First-principles data

Within DFT (r2SCAN), Ga4SbN3 [P63mc] is found to have an arithmetic mean of the Voigt and Reuss shear moduli of 52.33 GPa, a Hill-averaged Young's modulus of 136.7 GPa, an elastic tensor component C$_{11}$ of 161.5 GPa, an elastic tensor component C$_{12}$ of 85.59 GPa, an elastic tensor component C$_{13}$ of 81.02 GPa and an elastic tensor component C$_{33}$ of 257.1 GPa.